Relaxed structures from a DFT study of N2O adsorbed on Ge(100)-(2×1), with one OH and one H on each dimer, and every OH on the same side of the row

They can include metastable forms and reference structures, such as a clean host or a free molecule. Learned potentials proposed many of the starting structures, and made any amorphous part.

A slab (Ge56H24N2O5), relaxed in r2SCAN+rVV10 with the first 32 atoms held:
87
Lattice="11.3135 0 0 0 11.3135 0 0 0 28" pbc="T T F"
H 3.679 0.85 5.012
H 9.329 0.845 5
H 4.81 1.982 5.005
H 10.466 1.981 5.005
H 0.845 3.673 5
H 6.507 3.678 5.011
H 1.98 4.81 5.005
H 7.639 4.811 5.005
H 3.673 6.502 5
H 9.335 6.507 5.012
H 4.809 7.638 5.005
H 10.467 7.639 5.005
H 0.85 9.335 5.012
H 6.502 9.33 5
H 1.982 10.467 5.005
H 7.637 10.466 5.005
Ge 2.828 0 5.94
Ge 8.485 0 5.94
Ge 0 2.828 5.94
Ge 5.657 2.828 5.94
Ge 2.828 5.657 5.94
Ge 8.485 5.657 5.94
Ge 0 8.485 5.94
Ge 5.657 8.485 5.94
Ge 1.414 1.414 7.354
Ge 7.071 1.414 7.354
Ge 4.243 4.243 7.354
Ge 9.899 4.243 7.354
Ge 1.414 7.071 7.354
Ge 7.071 7.071 7.354
Ge 4.243 9.899 7.354
Ge 9.899 9.899 7.354
Ge 11.29 0.02 8.76
Ge 8.496 2.807 8.761
Ge 2.808 2.852 8.76
Ge 0.025 5.643 8.76
Ge 5.634 5.677 8.762
Ge 2.845 8.457 8.758
Ge 8.465 8.508 8.761
Ge 5.682 11.299 8.758
Ge 4.256 1.427 10.089
Ge 7.059 4.237 10.098
Ge 9.909 7.082 10.094
Ge 1.407 9.889 10.086
Ge 9.889 1.41 10.246
Ge 1.42 4.251 10.25
Ge 7.073 9.904 10.249
Ge 4.235 7.064 10.252
Ge 8.508 5.639 11.434
Ge 2.859 11.287 11.418
Ge 5.642 2.843 11.497
Ge 11.309 8.497 11.488
Ge 8.478 0.004 11.72
Ge 11.307 2.833 11.68
Ge 2.828 5.656 11.732
Ge 5.654 8.483 11.688
Ge 1.503 1.331 12.91
Ge 7.147 6.983 12.946
Ge 6.992 1.491 13.026
Ge 9.834 4.308 13.006
Ge 1.337 7.146 13.03
Ge 4.18 9.967 13.004
Ge 4.297 4.177 13.084
Ge 9.957 9.841 13.055
Ge 8.989 7.931 14.245
Ge 0.58 10.817 14.221
Ge 5.139 0.505 14.281
Ge 3.325 2.245 14.252
Ge 7.987 3.339 14.28
Ge 6.238 5.133 14.259
Ge 10.784 6.172 14.271
Ge 2.32 9.007 14.271
H 5.492 0.126 15.726
H 8.359 2.987 15.727
H 11.114 5.803 15.726
H 2.683 8.678 15.729
O 0.353 0.249 15.853
O 2.735 2.623 15.909
O 6.024 5.714 15.949
O 8.51 8.404 15.91
H 2.041 1.994 16.155
N 2.971 5.655 16.225
H 5.087 5.787 16.168
H 7.853 7.785 16.255
H 11.207 10.983 16.47
N 2.242 5.165 16.931
O 1.471 4.669 17.661

A slab (Ge56H24N2O5), relaxed in r2SCAN+rVV10 with the first 32 atoms held:
87
Lattice="11.3135 0 0 0 11.3135 0 0 0 28" pbc="T T F"
H 3.679 0.85 5.012
H 9.329 0.845 5
H 4.81 1.982 5.005
H 10.466 1.981 5.005
H 0.845 3.673 5
H 6.507 3.678 5.011
H 1.98 4.81 5.005
H 7.639 4.811 5.005
H 3.673 6.502 5
H 9.335 6.507 5.012
H 4.809 7.638 5.005
H 10.467 7.639 5.005
H 0.85 9.335 5.012
H 6.502 9.33 5
H 1.982 10.467 5.005
H 7.637 10.466 5.005
Ge 2.828 0 5.94
Ge 8.485 0 5.94
Ge 0 2.828 5.94
Ge 5.657 2.828 5.94
Ge 2.828 5.657 5.94
Ge 8.485 5.657 5.94
Ge 0 8.485 5.94
Ge 5.657 8.485 5.94
Ge 1.414 1.414 7.354
Ge 7.071 1.414 7.354
Ge 4.243 4.243 7.354
Ge 9.899 4.243 7.354
Ge 1.414 7.071 7.354
Ge 7.071 7.071 7.354
Ge 4.243 9.899 7.354
Ge 9.899 9.899 7.354
Ge 11.293 0.021 8.759
Ge 2.806 2.849 8.759
Ge 8.509 2.812 8.76
Ge 0.015 5.634 8.76
Ge 5.637 5.68 8.761
Ge 2.853 8.469 8.761
Ge 8.463 8.505 8.762
Ge 5.673 11.289 8.76
Ge 4.237 1.41 10.09
Ge 7.081 4.253 10.092
Ge 9.893 7.065 10.094
Ge 1.422 9.91 10.091
Ge 9.9 1.415 10.248
Ge 1.408 4.238 10.247
Ge 4.251 7.078 10.251
Ge 7.061 9.89 10.251
Ge 5.68 2.811 11.434
Ge 0.021 8.469 11.437
Ge 2.824 0.01 11.48
Ge 8.477 5.669 11.486
Ge 11.31 2.826 11.714
Ge 2.829 5.659 11.684
Ge 5.657 8.484 11.733
Ge 8.477 11.311 11.689
Ge 4.327 4.166 12.944
Ge 1.474 1.352 13.046
Ge 7.003 1.48 13.009
Ge 9.82 4.309 13.013
Ge 1.358 7.142 13.004
Ge 9.98 9.821 12.952
Ge 4.162 9.977 13.023
Ge 7.14 7.007 13.068
Ge 3.399 2.322 14.231
Ge 9.086 7.958 14.245
Ge 0.516 10.759 14.248
Ge 5.144 0.518 14.273
Ge 7.969 3.332 14.277
Ge 6.174 5.092 14.253
Ge 10.825 6.153 14.261
Ge 2.309 8.999 14.279
O 5.705 8.536 15.551
H 5.505 0.186 15.73
H 8.334 2.96 15.723
H 11.183 5.81 15.717
H 2.657 8.627 15.728
O 3.127 3.02 15.875
O 5.668 5.53 15.923
O 8.856 8.619 15.917
O 0.026 11.235 15.91
H 5.002 4.907 16.241
H 10.652 10.638 16.234
H 2.64 2.421 16.451
H 8.847 7.921 16.581
N 5.977 8.321 16.679
N 6.238 8.123 17.754

A slab (Ge56H24N2O5), relaxed in r2SCAN+rVV10 with the first 32 atoms held:
87
Lattice="11.3135 0 0 0 11.3135 0 0 0 28" pbc="T T F"
H 3.679 0.85 5.012
H 9.329 0.845 5
H 4.81 1.982 5.005
H 10.466 1.981 5.005
H 0.845 3.673 5
H 6.507 3.678 5.011
H 1.98 4.81 5.005
H 7.639 4.811 5.005
H 3.673 6.502 5
H 9.335 6.507 5.012
H 4.809 7.638 5.005
H 10.467 7.639 5.005
H 0.85 9.335 5.012
H 6.502 9.33 5
H 1.982 10.467 5.005
H 7.637 10.466 5.005
Ge 2.828 0 5.94
Ge 8.485 0 5.94
Ge 0 2.828 5.94
Ge 5.657 2.828 5.94
Ge 2.828 5.657 5.94
Ge 8.485 5.657 5.94
Ge 0 8.485 5.94
Ge 5.657 8.485 5.94
Ge 1.414 1.414 7.354
Ge 7.071 1.414 7.354
Ge 4.243 4.243 7.354
Ge 9.899 4.243 7.354
Ge 1.414 7.071 7.354
Ge 7.071 7.071 7.354
Ge 4.243 9.899 7.354
Ge 9.899 9.899 7.354
Ge 11.291 0.02 8.76
Ge 8.498 2.806 8.76
Ge 2.809 2.851 8.76
Ge 0.025 5.642 8.76
Ge 5.634 5.676 8.762
Ge 2.846 8.458 8.759
Ge 8.466 8.507 8.761
Ge 5.683 11.298 8.759
Ge 4.256 1.426 10.089
Ge 7.062 4.237 10.097
Ge 9.909 7.081 10.094
Ge 1.408 9.89 10.087
Ge 9.89 1.41 10.246
Ge 1.42 4.249 10.25
Ge 7.073 9.903 10.249
Ge 4.236 7.064 10.253
Ge 8.509 5.639 11.437
Ge 2.858 11.288 11.423
Ge 5.647 2.839 11.493
Ge 11.312 8.495 11.486
Ge 8.48 0.003 11.72
Ge 11.309 2.83 11.682
Ge 2.828 5.655 11.729
Ge 5.656 8.483 11.691
Ge 1.502 1.331 12.919
Ge 6.993 1.489 13.027
Ge 9.835 4.307 13.007
Ge 7.152 6.984 12.951
Ge 1.34 7.145 13.028
Ge 4.18 9.966 13.006
Ge 4.3 4.176 13.073
Ge 9.96 9.838 13.051
Ge 8.998 7.931 14.247
Ge 0.578 10.812 14.225
Ge 5.139 0.505 14.282
Ge 3.331 2.252 14.25
Ge 7.986 3.339 14.28
Ge 6.235 5.133 14.256
Ge 10.79 6.168 14.272
Ge 2.322 9.004 14.273
H 5.493 0.127 15.728
H 8.358 2.987 15.728
H 11.131 5.797 15.725
H 2.685 8.67 15.729
O 0.338 0.229 15.861
O 2.753 2.653 15.907
O 5.997 5.729 15.938
O 8.526 8.414 15.911
O 2.968 5.628 16.084
H 2.082 2.012 16.179
H 5.071 5.668 16.198
H 7.865 7.804 16.263
H 11.172 10.961 16.461
N 2.311 5.21 16.978
N 1.681 4.827 17.823

A slab (Ge56H24N2O5), relaxed in r2SCAN+rVV10 with the first 32 atoms held:
87
Lattice="11.3135 0 0 0 11.3135 0 0 0 28" pbc="T T F"
H 3.679 0.85 5.012
H 9.329 0.845 5
H 4.81 1.982 5.005
H 10.466 1.981 5.005
H 0.845 3.673 5
H 6.507 3.678 5.011
H 1.98 4.81 5.005
H 7.639 4.811 5.005
H 3.673 6.502 5
H 9.335 6.507 5.012
H 4.809 7.638 5.005
H 10.467 7.639 5.005
H 0.85 9.335 5.012
H 6.502 9.33 5
H 1.982 10.467 5.005
H 7.637 10.466 5.005
Ge 2.828 0 5.94
Ge 8.485 0 5.94
Ge 0 2.828 5.94
Ge 5.657 2.828 5.94
Ge 2.828 5.657 5.94
Ge 8.485 5.657 5.94
Ge 0 8.485 5.94
Ge 5.657 8.485 5.94
Ge 1.414 1.414 7.354
Ge 7.071 1.414 7.354
Ge 4.243 4.243 7.354
Ge 9.899 4.243 7.354
Ge 1.414 7.071 7.354
Ge 7.071 7.071 7.354
Ge 4.243 9.899 7.354
Ge 9.899 9.899 7.354
Ge 11.291 0.02 8.76
Ge 8.499 2.806 8.76
Ge 2.809 2.851 8.76
Ge 0.025 5.642 8.761
Ge 5.634 5.677 8.762
Ge 2.844 8.46 8.76
Ge 8.464 8.507 8.76
Ge 5.681 11.298 8.759
Ge 4.253 1.426 10.09
Ge 7.063 4.237 10.095
Ge 9.908 7.082 10.092
Ge 1.407 9.893 10.09
Ge 9.891 1.409 10.247
Ge 7.072 9.901 10.249
Ge 1.422 4.25 10.251
Ge 4.232 7.061 10.252
Ge 8.506 5.64 11.437
Ge 2.854 11.293 11.429
Ge 5.646 2.842 11.489
Ge 11.307 8.496 11.484
Ge 11.312 2.831 11.683
Ge 2.827 5.655 11.734
Ge 5.649 8.482 11.689
Ge 8.481 11.312 11.717
Ge 1.5 1.335 12.933
Ge 6.99 1.481 13.015
Ge 9.842 4.313 13.005
Ge 7.15 6.991 12.95
Ge 1.332 7.148 13.024
Ge 4.175 9.965 13.008
Ge 4.306 4.177 13.074
Ge 9.957 9.837 13.053
Ge 6.255 5.131 14.246
Ge 0.575 10.81 14.229
Ge 5.139 0.503 14.278
Ge 3.338 2.257 14.253
Ge 7.994 3.325 14.262
Ge 10.792 6.17 14.28
Ge 8.996 7.927 14.252
Ge 2.316 9.002 14.273
O 2.841 5.688 15.578
H 5.5 0.131 15.724
H 8.353 2.982 15.719
H 11.139 5.797 15.73
H 2.678 8.672 15.73
O 0.321 0.214 15.869
O 2.817 2.674 15.923
O 6.025 5.802 15.914
O 8.503 8.396 15.914
H 2.136 2.054 16.217
H 7.812 7.801 16.231
H 11.167 10.931 16.464
H 5.995 5.11 16.584
N 3.138 5.46 16.698
N 3.422 5.249 17.765

A slab (Ge56H24N2O5), relaxed in r2SCAN+rVV10 with the first 32 atoms held:
87
Lattice="11.3135 0 0 0 11.3135 0 0 0 28" pbc="T T F"
H 3.679 0.85 5.012
H 9.329 0.845 5
H 4.81 1.982 5.005
H 10.466 1.981 5.005
H 0.845 3.673 5
H 6.507 3.678 5.011
H 1.98 4.81 5.005
H 7.639 4.811 5.005
H 3.673 6.502 5
H 9.335 6.507 5.012
H 4.809 7.638 5.005
H 10.467 7.639 5.005
H 0.85 9.335 5.012
H 6.502 9.33 5
H 1.982 10.467 5.005
H 7.637 10.466 5.005
Ge 2.828 0 5.94
Ge 8.485 0 5.94
Ge 0 2.828 5.94
Ge 5.657 2.828 5.94
Ge 2.828 5.657 5.94
Ge 8.485 5.657 5.94
Ge 0 8.485 5.94
Ge 5.657 8.485 5.94
Ge 1.414 1.414 7.354
Ge 7.071 1.414 7.354
Ge 4.243 4.243 7.354
Ge 9.899 4.243 7.354
Ge 1.414 7.071 7.354
Ge 7.071 7.071 7.354
Ge 4.243 9.899 7.354
Ge 9.899 9.899 7.354
Ge 11.291 0.02 8.76
Ge 2.818 2.847 8.761
Ge 8.499 2.806 8.761
Ge 0.017 5.644 8.76
Ge 5.632 5.679 8.763
Ge 2.846 8.458 8.758
Ge 8.469 8.497 8.762
Ge 5.679 11.306 8.757
Ge 4.268 1.436 10.11
Ge 7.06 4.237 10.096
Ge 9.897 7.065 10.113
Ge 1.409 9.89 10.085
Ge 9.891 1.411 10.248
Ge 1.421 4.25 10.229
Ge 7.072 9.904 10.225
Ge 4.234 7.066 10.255
Ge 2.858 11.29 11.424
Ge 5.665 2.858 11.523
Ge 8.488 5.617 11.47
Ge 11.309 8.492 11.48
Ge 0.009 2.837 11.668
Ge 2.811 5.653 11.715
Ge 5.655 8.505 11.674
Ge 8.475 11.303 11.7
Ge 1.503 1.332 12.919
Ge 7.16 7.036 12.94
Ge 6.995 1.456 13.024
Ge 9.864 4.303 13.014
Ge 1.333 7.146 13.023
Ge 9.964 9.84 13.039
Ge 4.175 9.968 13.007
Ge 4.266 4.176 13.067
Ge 0.578 10.809 14.218
Ge 5.13 0.501 14.289
Ge 3.322 2.249 14.262
Ge 5.973 5.426 14.315
Ge 10.795 6.176 14.288
Ge 9.009 7.945 14.256
Ge 2.323 8.997 14.272
Ge 8.252 3.063 14.373
O 7.099 4.255 15.059
H 8.882 2.434 15.626
H 5.495 0.12 15.73
H 11.158 5.802 15.733
O 5.415 6.387 15.713
H 2.682 8.658 15.726
O 0.311 0.226 15.85
O 2.755 2.67 15.912
O 8.508 8.437 15.908
H 2.037 2.076 16.169
H 7.726 7.942 16.186
H 5.076 5.821 16.417
H 11.149 10.951 16.446
N 5.219 3.75 17.567
N 5.536 2.731 17.799

A slab (Ge56H24N2O5), relaxed in r2SCAN+rVV10 with the first 32 atoms held:
87
Lattice="11.3135 0 0 0 11.3135 0 0 0 28" pbc="T T F"
H 3.679 0.85 5.012
H 9.329 0.845 5
H 4.81 1.982 5.005
H 10.466 1.981 5.005
H 0.845 3.673 5
H 6.507 3.678 5.011
H 1.98 4.81 5.005
H 7.639 4.811 5.005
H 3.673 6.502 5
H 9.335 6.507 5.012
H 4.809 7.638 5.005
H 10.467 7.639 5.005
H 0.85 9.335 5.012
H 6.502 9.33 5
H 1.982 10.467 5.005
H 7.637 10.466 5.005
Ge 2.828 0 5.94
Ge 8.485 0 5.94
Ge 0 2.828 5.94
Ge 5.657 2.828 5.94
Ge 2.828 5.657 5.94
Ge 8.485 5.657 5.94
Ge 0 8.485 5.94
Ge 5.657 8.485 5.94
Ge 1.414 1.414 7.354
Ge 7.071 1.414 7.354
Ge 4.243 4.243 7.354
Ge 9.899 4.243 7.354
Ge 1.414 7.071 7.354
Ge 7.071 7.071 7.354
Ge 4.243 9.899 7.354
Ge 9.899 9.899 7.354
Ge 11.293 0.022 8.76
Ge 2.816 2.845 8.761
Ge 8.507 2.814 8.761
Ge 0.008 5.636 8.759
Ge 5.635 5.681 8.763
Ge 2.855 8.466 8.758
Ge 8.467 8.495 8.762
Ge 5.67 11.298 8.758
Ge 4.253 1.421 10.111
Ge 7.077 4.255 10.097
Ge 9.882 7.05 10.113
Ge 1.426 9.906 10.084
Ge 9.899 1.419 10.247
Ge 1.411 4.24 10.228
Ge 7.062 9.894 10.226
Ge 4.245 7.075 10.255
Ge 0.026 8.463 11.43
Ge 2.828 0.005 11.474
Ge 5.697 2.829 11.473
Ge 8.458 5.652 11.52
Ge 0.008 2.835 11.696
Ge 2.813 5.652 11.682
Ge 5.655 8.506 11.708
Ge 8.473 11.301 11.671
Ge 9.988 9.823 12.93
Ge 1.474 1.346 13.026
Ge 7.007 1.449 13.015
Ge 4.291 4.156 12.959
Ge 9.85 4.311 13.02
Ge 1.351 7.141 13.008
Ge 4.162 9.976 13.022
Ge 7.138 7.06 13.055
Ge 3.373 2.304 14.248
Ge 9.082 7.994 14.248
Ge 0.516 10.758 14.234
Ge 5.136 0.511 14.288
Ge 5.907 5.376 14.318
Ge 10.814 6.174 14.277
Ge 2.311 8.994 14.278
Ge 8.241 3.063 14.376
O 7.059 4.227 15.06
H 8.873 2.434 15.627
H 5.509 0.152 15.734
H 11.182 5.821 15.727
O 5.13 6.159 15.719
H 2.662 8.632 15.727
O 3.01 2.985 15.875
O 8.843 8.72 15.877
O 0.016 11.249 15.889
H 4.539 5.542 16.169
H 10.647 10.65 16.218
H 2.485 2.379 16.409
H 8.49 8.077 16.503
N 7.964 6.127 17.517
N 7.684 5.234 18.079
